DFT results

Crystal, Symmetry, Functional, Plasma energy ħω_p [eV], RMS Fermi velocity [×10⁵ m/s], Product of resistivity and mean free path [×10⁻¹⁶ Ω m²], Minimum unscreened plasma frequency [eV], Largest principal value of ωp [eV], Electrical resistivity times electron mean free path (ρ·λ) for transport along the best axis [×10⁻¹⁶ Ω m²]
LaYIn6, P4/mmm, r²SCAN, 5.77, 8.03, 12.9, 5.73, 5.85, 12.6
GaMnAg2S4, "I-4, No. 82", r²SCAN, 1.88, 2.47, 41.1, 1.84, 1.90, 38.3
Ga4V2Nb, "I4/mmm, No. 139", r²SCAN, 2.37, 2.78, 27.8, 1.72, 2.64, 23.0
Zn5Eu, "P6/mmm, No. 191", r²SCAN, 4.51, 5.65, 14.9, 4.18, 4.67, 14.2